Simulation summary

GGA-PBE run on Pb₃Zr₂O₇ (space group I4/mmm) finished: mass per unit volume = 8.197 g/cm³, mean nearest-neighbor separation = 2.213 Å, cell length a = 4.184 Å, c-axis length = 21.20 Å, mean first-shell distance ⟨R⟩ for the Pb site = 2.859 Å
GGA-PBEsol run on NbW2 (space group P-3m1) finished: mass per unit volume = 15.76 g/cm³, mean nearest-neighbor separation = 2.756 Å, cell length a = 4.509 Å, c-axis length = 2.757 Å, mean bond length between the Nb site and its 8 nearest neighbours = 2.762 Å
GGA-PBEsol run on Hg₅STe₄ (space group R3m) finished: mass per unit volume = 7.846 g/cm³, mean nearest-neighbor separation = 2.738 Å, cell length a = 4.524 Å, c-axis length = 55.37 Å, mean bond length between the Hg site and its 4 nearest neighbours = 2.773 Å
GGA-PBE run on FeCo2Ni (space group P4/mmm) finished: mass per unit volume = 8.704 g/cm³, mean nearest-neighbor separation = 2.493 Å, cell length a = 3.525 Å, c-axis length = 3.568 Å, mean bond length between the Co site and its 12 nearest neighbours = 2.503 Å
GGA-PBE run on VCoSi (space group F4̄3m), [001] axis strained uniaxially by +2% finished: mass per unit volume = 5.716 g/cm³, mean nearest-neighbor separation = 2.353 Å, shortest Co–X distance (X in the first shell) = 2.353 Å, maximum first-shell Co–neighbour separation r_max = 2.353 Å, mean transverse normal strain = -0.563 %
GGA-PBEsol run on Cs₂Pb₂Cl₃Br₃ (space group P4mm) finished: mass per unit volume = 4.479 g/cm³, mean nearest-neighbor separation = 3.076 Å, cell length a = 5.749 Å, c-axis length = 11.51 Å
r²SCAN+D3(BJ) run on selenium (Se) (space group R3̄) finished: mass per unit volume = 4.807 g/cm³, mean nearest-neighbor separation = 2.368 Å, cell length a = 11.25 Å, c-axis length = 4.481 Å, minimum nearest-neighbour distance for Se = 2.368 Å; vs measured: density = 4.71 g/cm³ (rhombohedral Se6 (cyclohexaselenium), 293 K, X-ray density, X-ray diffraction), a = 11.4 Å (rhombohedral, X-ray diffraction)
GGA-PBEsol run on GeSn2SSe2 (space group P3m1) finished: mass per unit volume = 5.783 g/cm³, mean nearest-neighbor separation = 2.792 Å, cell length a = 4.054 Å, c-axis length = 10.09 Å, mean bond length between the Ge site and its 6 nearest neighbours = 2.785 Å
GGA-PBEsol run on BaReO₃ (space group P6₃mc) finished: mass per unit volume = 8.068 g/cm³, mean nearest-neighbor separation = 2.156 Å, cell length a = 5.741 Å, c-axis length = 5.357 Å, mean bond length between the Ba site and its 3 nearest neighbours = 2.745 Å
GGA-PBEsol run on PbSi₂CGe₂ (space group P3m1) finished: mass per unit volume = 6.407 g/cm³, mean nearest-neighbor separation = 2.275 Å, cell length a = 3.207 Å, c-axis length = 12.24 Å, mean bond length between the Pb site and its 10 nearest neighbours = 3.206 Å
r²SCAN run on Ga₃AlP₄ (space group P3m1) finished: mass per unit volume = 3.679 g/cm³, mean nearest-neighbor separation = 2.360 Å, cell length a = 3.847 Å, c-axis length = 12.68 Å, mean bond length between the P site and its 4 nearest neighbours = 2.363 Å
r²SCAN run on PbAl₂SnO₆ (space group I4̄2m) finished: mass per unit volume = 7.491 g/cm³, mean nearest-neighbor separation = 1.996 Å, cell length a = 5.323 Å, c-axis length = 7.447 Å, mean bond length between the Pb site and its 20 nearest neighbours = 2.914 Å